Si2CGe in R3m, no. 160, neutral Ge-on-C antisite defect (Ge_C), 28 atoms per supercell by DFT-LDA -> electronic density of states near the Fermi level (within about 0.4 eV) 0.100 states/eV per atom
HfZr5N6 in P-6m2, no. 187, B-on-N substitution (B_N) (site 3 of 3), with 16.7% boron by DFT (PBEsol) -> electronic density of states near the Fermi level (within about 0.4 eV) 0.367 states/eV per atom
NbWSe4 in P-3m1, no. 164, Mo-on-W substitution (Mo_W), substitution level 1/6 by GFN1-xTB (tight binding) -> electronic density of states near the Fermi level (within about 0.4 eV) 0.542 states/eV per atom
Fe4Pt5Ni7 in Cmm2, no. 35, Ir-on-Pt substitution (Ir_Pt) (site 4 of 4), with 10% iridium by r²SCAN+rVV10 -> electronic density of states near the Fermi level (within about 0.4 eV) 0.577 states/eV per atom, spin polarisation of the electronic states near the Fermi level -49.07 %, net spin magnetization integrated over the cell 41.59 μB, maximum local spin moment 3.350 μB